{"compound": "2H-aluminum nitride", "system": "V_Al-Ge_Al associate, charge 0, spin 1, about C1 symmetry, nucleus: Al with 4 N at 1.87 to 1.90 Å, 3.17 Å from the atom with the most spin", "method": "DD-PBE0 on HSE06 geometries", "e²qQ/h of ²⁷Al [MHz]": 3.92, "N↑ − N↓ in the atom's Voronoi cell [electrons]": 0.001}